{"formula": "SnCs3PSe7", "sg": "#2", "case": "neutral cesium-site vacancy (9-fold site), 24-atom cell, from the pure elements", "xc": "HSE06", "remark": "doubtful: it includes the strain energy of another functional's geometry", "defect formation energy [eV]": 3.7}
{"formula": "reidite (ZrSiO4)", "sg": "I41/a", "case": "Ti substituting for Zr, 1 in 4", "xc": "PBEsol", "substitution energy [eV]": 2.2}
{"formula": "Sc8C3O", "sg": "#166", "case": "scandium-site indium (next to 3 C), 1 in 16", "xc": "r2SCAN", "substitution energy [eV]": 1.5}
{"formula": "MnP-type tungsten phosphide", "sg": "#62", "xc": "BEEF-vdW", "electronic density of states near the Fermi level (within about 0.2 eV) [states/eV per atom]": 0.395}
{"formula": "WC-type zirconium monotelluride", "case": "tellurium-site selenium, 1 in 18", "xc": "PBEsol", "substitution energy [eV]": -0.7}
{"formula": "CaSb", "sg": "R3m", "xc": "HSE06", "remark": "doubtful: it includes the strain energy of another functional's geometry", "ΔHf [eV/atom]": -0.9}
{"formula": "SnVSSe3", "sg": "#6", "case": "2D slab, 2 layers", "xc": "BEEF-vdW", "work function φ [eV]": 5.8}
{"formula": "TaMoN", "sg": "P4/nmm", "xc": "rev-vdW-DF2", "electronic density of states near the Fermi level (within about 0.4 eV) [states/eV per atom]": 0.284}
{"formula": "rutile titanium dioxide", "case": "oxygen-site bromine, 1 in 32", "xc": "r2SCAN", "cell spin magnetic moment [μ_B]": 0.996, "highest spin magnetic moment among all atomic sites [μ_B]": 0.159}
{"formula": "Pb4S2SeTe", "sg": "#166", "case": "lead-site gallium (next to 3 S and 3 Se), 1 in 16", "xc": "MACE-MPA-0 (machine-learned potential)", "substitution energy [eV]": 0.5}
{"formula": "copper germanium telluride", "sg": "#36", "xc": "MACE-MPA-0 (machine-learned potential)", "VRH shear modulus G [GPa]": 16.07, "Hill Young's modulus EH [GPa]": 42.90, "highest phonon frequency at q = 0 for the cell used in the calculation [cm^-1]": 195.3, "polycrystalline Poisson's ratio ν (Hill average)": 0.335, "longitudinal acoustic velocity (polycrystalline average) [km/s]": 3.340, "S-wave velocity of the polycrystalline material [km/s]": 1.664}
{"formula": "rocksalt aluminum nitride", "case": "aluminum-site palladium, 1 in 27", "xc": "LDA", "remark": "doubtful: it includes the strain energy of another functional's geometry", "substitution energy [eV]": 6.3}